Relaxed structures from a DFT study of interstitial Ni at the perfect basal screw dislocation in GaN (P63mc)

They can include metastable forms and reference structures, such as a clean host or a free molecule. Learned potentials proposed many of the starting structures, and made any amorphous part.

The defect in the perfect supercell (Ga288N288Ni, charge -2), relaxed in r2SCAN:
577
Lattice="16.5425 -15.5511 0 16.5425 15.5511 0 0 0 12.7345" pbc="T T T"
Ga 14.705 -12.963 0.003
N 14.705 -11.009 0.001
Ga 12.867 -10.371 0.001
Ga 18.382 -10.366 -0.001
N 12.867 -8.418 0
N 18.381 -8.415 0
N 23.893 -8.416 0.001
Ga 9.192 -7.78 0
Ga 14.704 -7.778 0.001
Ga 20.218 -7.777 0.001
N 9.196 -5.828 -0.001
N 14.706 -5.826 0.001
N 20.217 -5.825 0.002
N 25.727 -5.827 0.004
Ga 12.868 -5.189 0
Ga 18.379 -5.187 0.001
Ga 23.89 -5.187 0.003
N 12.87 -3.236 0
N 18.378 -3.235 0.001
N 23.883 -3.234 0.002
Ga 14.707 -2.598 0.001
Ga 20.215 -2.596 0.002
Ga 25.72 -2.596 0.002
N 14.706 -0.645 0.001
N 20.217 -0.644 0.002
N 25.727 -0.642 0.003
N 31.246 -0.64 0
Ga 12.869 -0.007 0
Ga 18.38 -0.006 0.002
Ga 23.89 -0.004 0.003
Ga 29.403 -0.004 0.004
N 12.867 1.945 0
N 18.381 1.946 0.001
N 23.893 1.949 0.001
N 29.409 1.95 0.003
Ga 9.194 2.589 -0.001
Ga 14.705 2.583 0
Ga 20.219 2.584 0.001
Ga 25.73 2.588 0.002
N 9.191 4.541 0.001
N 14.703 4.534 0
N 20.221 4.535 0
N 25.733 4.541 0.001
Ga 7.354 5.183 0
Ga 12.863 5.171 0.002
Ga 23.895 5.179 0.001
N 12.857 7.121 0.002
N 23.897 7.132 -0.001
Ga 9.189 7.772 0.002
Ga 12.858 10.365 0.002
Ga 18.383 10.352 0
Ga 17.715 13.131 1.399
N 0.971 -0.538 1.543
N 15.627 -13.605 1.594
Ga 17.465 -12.959 1.589
N 11.946 -11.007 1.592
N 17.463 -11.006 1.591
Ga 15.624 -10.37 1.592
Ga 21.142 -10.363 1.593
N 10.11 -8.418 1.592
N 15.624 -8.417 1.592
N 21.138 -8.412 1.593
Ga 11.948 -7.78 1.592
Ga 17.461 -7.778 1.592
Ga 22.976 -7.776 1.593
N 6.44 -5.827 1.589
N 11.95 -5.828 1.592
N 17.461 -5.826 1.593
N 22.972 -5.825 1.595
Ga 10.113 -5.189 1.591
Ga 15.624 -5.188 1.593
Ga 21.135 -5.187 1.594
Ga 26.646 -5.189 1.596
N 4.619 -3.231 1.579
N 10.117 -3.236 1.59
N 15.624 -3.236 1.592
N 21.132 -3.234 1.594
N 26.629 -3.236 1.595
Ga 6.458 -2.595 1.587
Ga 11.953 -2.598 1.591
Ga 17.461 -2.597 1.593
Ga 22.969 -2.596 1.595
Ga 28.468 -2.603 1.592
N 6.444 -0.64 1.588
N 11.951 -0.645 1.592
N 17.462 -0.645 1.593
N 22.973 -0.643 1.595
N 28.484 -0.644 1.596
Ga 4.61 0.009 1.585
Ga 10.114 -0.005 1.591
Ga 15.624 -0.007 1.593
Ga 21.135 -0.005 1.594
Ga 26.645 -0.005 1.595
Ga 32.165 -0.013 1.592
N 10.11 1.947 1.591
N 15.623 1.945 1.592
N 21.137 1.947 1.593
N 26.649 1.949 1.594
N 4.6 1.96 1.587
Ga 6.44 2.593 1.59
Ga 11.948 2.582 1.592
Ga 17.462 2.583 1.593
Ga 22.975 2.586 1.593
Ga 28.485 2.593 1.591
N 6.436 4.545 1.592
N 11.944 4.533 1.593
N 17.462 4.534 1.592
N 22.977 4.539 1.593
Ga 10.109 5.179 1.593
Ga 15.621 5.168 1.593
Ga 21.138 5.174 1.591
Ga 26.651 5.181 1.593
N 10.105 7.132 1.594
N 15.617 7.117 1.594
N 21.141 7.126 1.588
Ga 17.461 7.744 1.586
Ga 11.945 7.768 1.595
Ga 22.977 7.77 1.591
N 11.941 9.722 1.596
N 17.462 9.686 1.571
Ga 15.574 10.297 1.59
Ga 21.143 10.36 1.589
N 15.297 12.222 1.602
Ni 16.665 12.101 2.87
N 18.387 -13.587 3.185
Ga 14.703 -12.963 3.184
N 14.705 -11.009 3.184
N 20.222 -11.003 3.183
Ga 12.866 -10.371 3.185
Ga 18.382 -10.368 3.183
N 12.867 -8.418 3.184
N 18.381 -8.416 3.184
N 23.893 -8.417 3.185
Ga 9.191 -7.78 3.184
Ga 14.705 -7.779 3.184
Ga 20.218 -7.776 3.185
N 9.194 -5.827 3.183
N 14.706 -5.827 3.184
N 20.217 -5.825 3.186
N 25.727 -5.827 3.188
Ga 7.357 -5.19 3.183
Ga 12.868 -5.189 3.184
Ga 18.379 -5.187 3.185
Ga 23.89 -5.187 3.187
N 7.365 -3.235 3.182
N 12.87 -3.236 3.183
N 18.378 -3.235 3.185
N 23.883 -3.234 3.187
N 29.312 -3.24 3.227
Ga 3.742 -2.582 3.195
Ga 9.201 -2.597 3.182
Ga 14.707 -2.598 3.184
Ga 20.215 -2.596 3.185
Ga 25.72 -2.597 3.19
N 3.694 -0.63 3.18
N 9.197 -0.644 3.183
N 14.706 -0.645 3.185
N 20.217 -0.644 3.186
N 25.728 -0.642 3.188
N 31.225 -0.611 3.194
Ga 1.858 0.016 3.193
Ga 7.361 -0.002 3.182
Ga 12.869 -0.007 3.184
Ga 18.38 -0.006 3.185
Ga 23.89 -0.004 3.187
Ga 29.383 0.016 3.19
N 12.866 1.945 3.184
N 18.381 1.946 3.185
N 23.893 1.949 3.185
N 7.355 1.951 3.182
N 29.401 1.963 3.186
Ga 3.684 2.598 3.182
Ga 9.194 2.588 3.183
Ga 14.704 2.581 3.185
Ga 20.218 2.585 3.185
Ga 25.73 2.589 3.185
N 9.191 4.54 3.185
N 14.702 4.532 3.186
N 20.221 4.537 3.184
N 25.733 4.542 3.185
Ga 7.354 5.182 3.184
Ga 12.861 5.168 3.186
Ga 18.381 5.17 3.186
Ga 23.894 5.179 3.184
N 12.852 7.116 3.188
N 18.382 7.121 3.186
N 23.896 7.132 3.183
Ga 14.692 7.739 3.196
Ga 9.189 7.771 3.186
Ga 20.224 7.757 3.182
N 14.672 9.675 3.21
N 20.235 9.705 3.18
Ga 18.391 10.319 3.19
Ga 12.852 10.358 3.196
Ga 14.557 13.007 3.233
N 18.513 12.29 3.304
N 15.623 -13.595 4.779
Ga 17.462 -12.955 4.776
N 11.946 -11.006 4.778
N 17.462 -11.004 4.775
Ga 15.623 -10.369 4.776
Ga 21.14 -10.366 4.775
N 10.11 -8.418 4.775
N 15.623 -8.417 4.776
N 21.137 -8.415 4.776
Ga 11.948 -7.78 4.776
Ga 17.461 -7.778 4.775
Ga 22.975 -7.778 4.777
N 6.439 -5.828 4.775
N 11.95 -5.828 4.775
N 17.461 -5.826 4.776
N 22.972 -5.825 4.779
Ga 10.113 -5.189 4.775
Ga 15.624 -5.188 4.776
Ga 21.135 -5.187 4.777
Ga 26.64 -5.19 4.784
N 4.633 -3.235 4.787
N 10.117 -3.236 4.774
N 15.624 -3.236 4.775
N 21.131 -3.234 4.777
N 26.612 -3.237 4.794
Ga 6.46 -2.595 4.781
Ga 11.953 -2.598 4.775
Ga 17.461 -2.597 4.776
Ga 22.968 -2.596 4.779
Ga 28.438 -2.592 4.812
N 0.922 -0.608 4.784
N 6.444 -0.64 4.775
N 11.951 -0.645 4.776
N 17.462 -0.644 4.777
N 22.972 -0.643 4.779
N 28.477 -0.636 4.787
Ga 4.609 0.004 4.778
Ga 10.115 -0.005 4.775
Ga 15.624 -0.007 4.776
Ga 21.135 -0.005 4.778
Ga 26.64 0 4.783
Ga 32.157 0.005 4.785
N 10.11 1.947 4.775
N 15.624 1.945 4.777
N 21.137 1.948 4.777
N 4.6 1.956 4.775
N 26.647 1.953 4.779
Ga 6.439 2.592 4.775
Ga 11.948 2.583 4.777
Ga 17.462 2.582 4.777
Ga 22.974 2.587 4.777
Ga 28.484 2.594 4.781
N 6.435 4.544 4.776
N 11.945 4.534 4.78
N 17.462 4.533 4.778
N 22.977 4.539 4.777
Ga 10.109 5.178 4.777
Ga 15.622 5.165 4.78
Ga 21.138 5.175 4.777
Ga 26.65 5.181 4.777
N 10.103 7.13 4.779
N 15.62 7.113 4.785
N 21.14 7.127 4.778
Ga 11.942 7.767 4.781
Ga 17.458 7.75 4.782
Ga 22.977 7.77 4.775
N 11.932 9.718 4.788
N 17.459 9.695 4.792
Ga 15.612 10.338 4.785
Ga 21.143 10.362 4.773
N 15.577 12.301 4.838
Ga 17.475 13.009 4.86
N 18.385 -13.587 6.369
Ga 14.702 -12.958 6.37
N 14.704 -11.006 6.369
N 20.22 -11.003 6.367
Ga 12.865 -10.369 6.369
Ga 18.381 -10.366 6.366
N 12.867 -8.417 6.367
N 18.38 -8.415 6.367
N 23.892 -8.418 6.369
Ga 9.192 -7.781 6.367
Ga 14.705 -7.779 6.367
Ga 20.218 -7.777 6.368
N 9.195 -5.828 6.367
N 14.706 -5.827 6.367
N 20.216 -5.825 6.369
N 25.723 -5.828 6.375
Ga 7.358 -5.19 6.366
Ga 12.869 -5.189 6.367
Ga 18.379 -5.187 6.368
Ga 23.887 -5.188 6.372
N 7.371 -3.236 6.37
N 12.871 -3.237 6.366
N 18.378 -3.235 6.368
N 23.876 -3.235 6.375
N 29.381 -3.236 6.388
Ga 3.688 -2.597 6.366
Ga 9.204 -2.597 6.368
Ga 14.707 -2.598 6.367
Ga 20.214 -2.596 6.369
Ga 25.709 -2.595 6.382
N 3.68 -0.639 6.363
N 9.198 -0.643 6.367
N 14.707 -0.645 6.368
N 20.217 -0.643 6.37
N 25.724 -0.641 6.375
N 31.239 -0.641 6.376
Ga 1.847 0.017 6.377
Ga 7.362 -0.002 6.366
Ga 12.87 -0.007 6.367
Ga 18.38 -0.006 6.369
Ga 23.887 -0.002 6.372
Ga 29.4 0 6.375
N 12.867 1.945 6.368
N 18.38 1.946 6.369
N 7.356 1.951 6.366
N 23.892 1.95 6.37
N 29.407 1.953 6.37
Ga 3.682 2.597 6.366
Ga 9.194 2.588 6.367
Ga 14.705 2.582 6.369
Ga 20.218 2.585 6.369
Ga 25.729 2.59 6.371
N 9.19 4.54 6.369
N 14.702 4.533 6.372
N 20.22 4.537 6.369
N 25.732 4.542 6.369
Ga 7.353 5.181 6.368
Ga 12.865 5.175 6.37
Ga 18.381 5.172 6.371
Ga 23.894 5.18 6.368
N 12.861 7.126 6.372
N 18.384 7.122 6.373
N 23.896 7.132 6.367
Ga 9.187 7.771 6.371
Ga 14.7 7.761 6.374
Ga 20.218 7.769 6.367
N 14.693 9.712 6.382
N 20.22 9.725 6.365
Ga 12.857 10.359 6.375
Ga 18.378 10.358 6.368
N 18.39 12.315 6.402
Ga 14.674 12.954 6.408
N 15.624 -13.597 7.961
Ga 17.461 -12.953 7.958
N 11.947 -11.009 7.961
N 17.461 -11.003 7.958
Ga 15.623 -10.367 7.96
Ga 21.14 -10.366 7.958
N 10.111 -8.419 7.959
N 15.623 -8.415 7.959
N 21.136 -8.415 7.96
Ga 11.949 -7.78 7.959
Ga 17.461 -7.776 7.958
Ga 22.974 -7.778 7.961
N 6.437 -5.827 7.957
N 11.952 -5.828 7.959
N 17.461 -5.825 7.96
N 22.969 -5.826 7.963
Ga 10.115 -5.19 7.958
Ga 15.624 -5.188 7.959
Ga 21.133 -5.186 7.961
Ga 26.644 -5.189 7.965
N 4.609 -3.234 7.954
N 10.122 -3.237 7.957
N 15.624 -3.236 7.959
N 21.128 -3.234 7.962
N 26.635 -3.235 7.968
Ga 6.446 -2.596 7.955
Ga 11.956 -2.598 7.958
Ga 17.461 -2.597 7.96
Ga 22.962 -2.594 7.964
Ga 28.471 -2.596 7.976
N 0.917 -0.637 7.956
N 6.441 -0.642 7.956
N 11.953 -0.645 7.959
N 17.462 -0.645 7.961
N 22.97 -0.642 7.963
N 28.483 -0.641 7.967
Ga 4.604 -0.001 7.954
Ga 10.117 -0.004 7.957
Ga 15.625 -0.007 7.96
Ga 21.133 -0.004 7.962
Ga 26.645 -0.002 7.965
Ga 32.163 0 7.965
N 10.113 1.948 7.958
N 15.624 1.945 7.96
N 21.136 1.948 7.961
N 4.6 1.952 7.956
N 26.649 1.951 7.962
Ga 6.438 2.591 7.957
Ga 11.95 2.586 7.96
Ga 17.461 2.584 7.961
Ga 22.973 2.589 7.961
Ga 28.487 2.59 7.963
N 6.434 4.543 7.959
N 11.947 4.538 7.962
N 17.461 4.536 7.962
N 22.975 4.541 7.96
Ga 10.11 5.179 7.96
Ga 15.623 5.174 7.962
Ga 21.137 5.179 7.96
Ga 26.651 5.18 7.96
N 10.106 7.131 7.962
N 15.623 7.126 7.964
N 21.139 7.132 7.958
Ga 11.944 7.769 7.963
Ga 17.46 7.767 7.96
Ga 22.977 7.77 7.958
N 11.938 9.722 7.968
N 17.459 9.721 7.962
Ga 15.619 10.359 7.965
Ga 21.142 10.362 7.955
N 15.618 12.316 7.982
Ga 17.456 12.957 7.97
N 18.385 -13.593 9.546
N 20.22 -11.004 9.55
Ga 18.382 -10.362 9.548
N 9.196 -5.828 9.55
Ga 7.36 -5.19 9.547
N 7.373 -3.237 9.54
Ga 3.688 -2.594 9.539
Ga 9.206 -2.597 9.546
N 3.682 -0.639 9.545
N 9.2 -0.643 9.548
Ga 1.844 0.006 9.538
Ga 7.365 -0.001 9.544
N 7.358 1.951 9.547
Ga 3.681 2.596 9.546
Ga 9.195 2.589 9.55
N 23.897 7.132 9.55
Ga 20.219 7.77 9.55
N 20.221 9.725 9.548
Ga 18.382 10.36 9.549
N 18.392 12.316 9.538
Ga 14.703 -12.959 9.552
N 14.704 -11.007 9.552
Ga 12.865 -10.37 9.552
N 12.867 -8.418 9.551
N 18.381 -8.412 9.55
N 23.892 -8.417 9.552
Ga 9.193 -7.781 9.551
Ga 14.704 -7.778 9.551
Ga 20.218 -7.775 9.551
N 14.706 -5.826 9.551
N 20.216 -5.824 9.553
N 25.724 -5.828 9.555
Ga 12.869 -5.189 9.551
Ga 18.378 -5.187 9.552
Ga 23.888 -5.187 9.554
N 12.871 -3.236 9.551
N 18.377 -3.235 9.552
N 23.88 -3.234 9.553
N 29.399 -3.235 9.559
Ga 14.707 -2.598 9.551
Ga 20.213 -2.596 9.554
Ga 25.715 -2.594 9.555
N 14.707 -0.645 9.552
N 20.216 -0.644 9.553
N 25.726 -0.641 9.556
N 31.244 -0.641 9.557
Ga 12.87 -0.006 9.551
Ga 18.379 -0.006 9.552
Ga 23.889 -0.002 9.554
Ga 29.405 -0.002 9.557
N 12.867 1.946 9.551
N 18.381 1.946 9.552
N 23.892 1.95 9.553
N 29.408 1.951 9.553
Ga 14.705 2.583 9.552
Ga 20.217 2.587 9.552
Ga 25.73 2.589 9.553
N 9.191 4.541 9.552
N 14.703 4.535 9.552
N 20.219 4.54 9.552
N 25.733 4.542 9.552
Ga 7.354 5.182 9.55
Ga 12.866 5.177 9.553
Ga 18.38 5.177 9.552
Ga 23.895 5.179 9.552
N 12.865 7.129 9.554
N 18.382 7.13 9.551
Ga 9.188 7.771 9.553
Ga 14.703 7.768 9.554
N 14.7 9.722 9.556
Ga 12.86 10.36 9.558
Ga 14.694 12.954 9.565
N 15.627 -13.595 11.143
Ga 17.46 -12.941 11.129
N 11.947 -11.01 11.144
N 17.461 -10.995 11.138
Ga 15.621 -10.366 11.143
Ga 21.142 -10.362 11.139
N 10.111 -8.419 11.143
N 15.623 -8.415 11.143
N 21.137 -8.412 11.142
Ga 11.948 -7.78 11.143
Ga 17.461 -7.777 11.143
Ga 22.976 -7.777 11.144
N 6.442 -5.829 11.139
N 11.951 -5.828 11.143
N 17.461 -5.825 11.144
N 22.971 -5.825 11.146
Ga 10.114 -5.189 11.141
Ga 15.624 -5.188 11.144
Ga 21.134 -5.186 11.145
Ga 26.644 -5.188 11.145
N 4.638 -3.238 11.11
N 10.118 -3.236 11.14
N 15.624 -3.236 11.143
N 21.131 -3.234 11.145
N 26.629 -3.235 11.141
Ga 6.466 -2.594 11.127
Ga 11.954 -2.597 11.142
Ga 17.46 -2.597 11.144
Ga 22.967 -2.595 11.146
Ga 28.463 -2.595 11.14
N 0.925 -0.63 11.132
N 6.449 -0.641 11.136
N 11.952 -0.645 11.142
N 17.462 -0.644 11.144
N 22.971 -0.642 11.146
N 28.483 -0.639 11.146
Ga 4.617 0.007 11.126
Ga 10.116 -0.004 11.141
Ga 15.624 -0.007 11.144
Ga 21.135 -0.005 11.145
Ga 26.646 -0.002 11.146
Ga 32.166 0.003 11.144
N 10.111 1.948 11.142
N 15.624 1.945 11.143
N 21.137 1.948 11.143
N 4.604 1.958 11.136
N 26.65 1.951 11.145
Ga 6.442 2.594 11.139
Ga 11.949 2.585 11.142
Ga 17.462 2.582 11.143
Ga 22.974 2.588 11.144
Ga 28.488 2.588 11.145
N 6.436 4.545 11.142
N 11.946 4.536 11.143
N 17.462 4.533 11.142
N 22.976 4.541 11.143
Ga 10.11 5.179 11.143
Ga 15.624 5.171 11.142
Ga 21.138 5.178 11.143
Ga 26.652 5.179 11.144
N 10.105 7.131 11.144
N 15.626 7.121 11.14
N 21.14 7.132 11.141
Ga 11.943 7.769 11.146
Ga 17.461 7.767 11.143
Ga 22.979 7.769 11.142
N 11.937 9.721 11.145
N 17.462 9.723 11.141
Ga 15.621 10.357 11.148
Ga 21.147 10.358 11.136
N 15.628 12.316 11.15
Ga 17.462 12.966 11.1
N 18.473 12.316 12.627
N 18.396 -13.555 12.716
N 20.225 -10.994 12.733
Ga 7.359 -5.189 12.732
N 7.367 -3.235 12.728
N 29.364 -3.234 12.718
Ga 3.759 -2.584 12.692
Ga 9.203 -2.597 12.732
N 3.698 -0.63 12.72
N 9.198 -0.643 12.733
Ga 7.363 -0.001 12.731
Ga 1.879 0.067 12.677
N 7.356 1.952 12.732
Ga 3.694 2.611 12.727
Ga 18.382 5.169 12.732
N 18.386 7.118 12.727
Ga 14.697 7.747 12.729
Ga 20.22 7.768 12.733
N 14.685 9.689 12.714
N 20.226 9.724 12.729
Ga 14.666 12.954 12.724
